Calculated properties

compound & symmetry & system & theory & remark & workfunction [eV] \\
\hline
ordered Y3GeTe1.5S0.5 & C2/m & (001) slab, terminated by a half layer of S over Y & r²SCAN+rVV10 & - & 3.56 \\
Nb2Be17 & R-3m & (10-11) slab, terminated by a half layer of Be over 2 Be & DFT (r2SCAN) & - & 4.70 \\
SrCuF6 & R-3m & (10-11) slab, terminated by a half layer of F over F & DFT (r2SCAN) & The work function lies outside the usual range, so it may be wrong & 9.73 \\
CoSb2 (cobalt diantimonide) & Pnnm & (010) slab, terminated by Sb over Co & DFT (r2SCAN) & - & 4.77 \\